Calculated properties

Task: estimate the PBEsol on HSE06 geometries result for Si-site Ni in 4H-SiC (P6₃mc) (4H, charge state -1, S = 3/2, hexagonal Si site, approximately C_3v symmetry).
Answer: spin population summed over all C atoms 1.31 electrons, spin population summed over all Ni atoms 1.38 electrons and spin population summed over all Si atoms 0.31 electrons

Task: estimate the r2SCAN on HSE06 geometries result for F on C's site in C (Fd-3m) (charge -1, spin 1, about C3v symmetry).
Answer: spin population summed over all C atoms 1.87 electrons and spin population summed over all F atoms 0.13 electrons

Q: What does DD-PBE0 on HSE06 geometries give for C on Si's site next to a vacancy of Si in alpha-quartz SiO2 (P3221) (charge -3, spin 1/2, about C1 symmetry) (remark: HSE06, which gave the structure, may spread the hole too far)?
A: The spin population summed over all C atoms is 0.00 electrons, the spin population summed over all O atoms is 0.99 electrons and the spin population summed over all Si atoms is 0.01 electrons.

Q: What does HSE06 give for the Sn–C complex (Sn_Si–Cᵢ) in Si (charge state +1, total spin 1/2, point group approx. Cs) (remark: sensitive to the k-mesh)?
A: The spin population summed over all C atoms is 0.56 electrons, the spin population summed over all Si atoms is 0.45 electrons and the spin population summed over all Sn atoms is 0.00 electrons.

Task: estimate the PBEsol on HSE06 geometries result for O-site C in monoclinic HfO₂ (P2₁/c) (net charge +3, electron spin 1/2, host O site with 3 bonds to Hf averaging 2.08 Å, symmetry close to C1).
Answer: spin population summed over all C atoms 0.49 electrons, spin population summed over all Hf atoms 0.18 electrons and spin population summed over all O atoms 0.33 electrons